Computed values

Crystal; Symmetry; Case; Method; Remark; Overall reaction energy, normalised to the number of atoms removed [eV]
crystalline LiF; Fm-3m; etch reaction LiF(s) + C2H6(g) → Li(C2H5)(g) + HF(g); HSE06-D3(BJ)//r²SCAN+rVV10; only r2SCAN+rVV10 has a lab check's verdict; 5.88
fluorinated α-Al2O3(0001), with 15.3 F per nm²; -; reaction Al* + 3 F* + 2 pyridine(g) → Al vacancy + AlF3(py)2(g) (py = pyridine) at a top Al atom (originally bonded to 3 O and 3 F), 1.37 nm² cell; RPBE//r²SCAN+rVV10; not checked against measurements; 0.51
fluorinated wurtzite ZnO (10-10) surface with an F coverage of 11.9 nm⁻²; -; reaction Zn* + 2 F* + 2 HI(g) → Zn vacancy + ZnI2(g) + 2 HF(g) at a top Zn atom (originally bonded to 4 F and 1 O), simulation cell with a 1.34 nm² cross-section parallel to the surface; r²SCAN+rVV10; "this method missed its lab check on which materials etch; the surface is metastable, as it has a lower form"; 0.93
β-ZrF4(-111); -; reaction Zr* + 4 F* + Ga(NMe2)3(g) → Zr vacancy + ZrF3(NMe2)(g) + GaF(NMe2)2(g) at a top Zr atom (originally bonded to 6 F), 1.80 nm² cell; ωB97M-V//r²SCAN+rVV10; r2SCAN+rVV10 missed its lab check on which materials etch; 3.19
(100) facet of HfF4; -; reaction Hf* + 4 F* + 4 Sn(acac)2(g) → Hf vacancy + Hf(acac)4(g) + 4 SnF(acac)(g) at a top Hf atom (originally bonded to 6 F), simulation cell with a 1.52 nm² cross-section parallel to the surface; ωB97M-V//r²SCAN+rVV10; r2SCAN+rVV10 missed its lab check on which materials etch; 2.65
SnF4(001); -; reaction Sn* + 4 F* + CH3OH(g) → Sn vacancy + SnF3(OCH3)(g) + HF(g) at a top Sn atom (originally bonded to 6 F), 1.65 nm² cell; HSE06-D3(BJ)//r²SCAN+rVV10; r2SCAN+rVV10 missed its lab check on which materials etch; 4.24
bulk CuCl2; C2/m; etch reaction CuCl2(s) + 2 N2H4(g) → CuCl2(N2H4)2(g); r²SCAN+rVV10; -; -0.70
Y2O3 (bixbyite), (111) surface, no adsorbates; -; reaction Y* + 3 HCl(g) + 2 CO(g) → Y vacancy holding 3 H + YCl3(CO)2(g) at a top Y atom (originally bonded to 5 O), simulation cell with a 1.94 nm² cross-section parallel to the surface; RPBE//r²SCAN+rVV10; not checked against measurements; -1.51
bulk InF3; R-3c; etch reaction InF3(s) + 2 CO(g) → InF3(CO)2(g); HSE06-D3(BJ)//r²SCAN+rVV10; only r2SCAN+rVV10 has a lab check's verdict; 2.42
(10-14) facet of NiCl2; -; reaction Ni* + 2 Cl* + HNMe2(g) → Ni vacancy + NiCl(NMe2)(g) + HCl(g) at a top Ni atom (originally bonded to 5 Cl), simulation cell with a 1.44 nm² cross-section parallel to the surface; HSE06-D3(BJ)//r²SCAN+rVV10; r2SCAN+rVV10 missed its lab check on which materials etch; 4.08
six-coordinated surface site of ScF3(100); -; reaction Sc* + 3 F* + 2 HCl(g) → Sc vacancy + ScFCl2(g) + 2 HF(g) at a top Sc atom (originally bonded to 6 F), simulation cell with a 1.62 nm² cross-section parallel to the surface; RPBE//r²SCAN+rVV10; "r2SCAN+rVV10 missed its lab check on which materials etch; includes a rearrangement of the surface; the vacancy's form may be peculiar to r2SCAN+rVV10"; 4.51
crystalline BaF2; Fm-3m; etch reaction BaF2(s) + Hacac(g) → BaF(acac)(g) + HF(g); rev-vdW-DF2//r²SCAN+rVV10; only r2SCAN+rVV10 has a lab check's verdict; 3.48
crystalline HfF4; C2/c; etch reaction HfF4(s) + PMe3(g) → HfF4(PMe3)(g); RPBE//r²SCAN+rVV10; only r2SCAN+rVV10 has a lab check's verdict; -0.09
F-covered monoclinic HfO2(-111), 18.3 F atoms/nm²; -; reaction Hf* + 4 F* + 2 PMe3(g) → Hf vacancy + HfF4(PMe3)2(g) at a top Hf atom (originally bonded to already come out onto the surface, 6.3 Å from its site, and has 6 F), 1.31 nm² cell of a rebuilt version of the surface; r²SCAN+rVV10; "not checked against measurements; the surface has many rebuilt forms, and lower ones may exist; the surface is metastable, as it has a lower form"; 1.07
GaF3(01-12) with one added GaF3 unit; -; reaction Ga* + 3 F* + 3 Al(CH3)3(g) → Ga(CH3)3(g) + 3 AlF(CH3)2(g) at the added Ga atom (originally bonded to 6 F), 2.01 nm² cell; HSE06-D3(BJ)//r²SCAN+rVV10; r2SCAN+rVV10 missed its lab check on which materials etch; -0.94
fluorinated (111) surface of cubic bixbyite In2O3, 3.4 F atoms/nm²; -; reaction In* + 3 F* + 2 H(Me2amd)(g) → In vacancy + InF(Me2amd)2(g) + 2 HF(g) (Me2amd = N,N'-dimethylacetamidinate) at a top In atom (originally bonded to 3 O and 3 F), simulation cell with a 1.78 nm² cross-section parallel to the surface; rev-vdW-DF2//r²SCAN+rVV10; r2SCAN+rVV10 missed its lab check on which materials etch; 4.80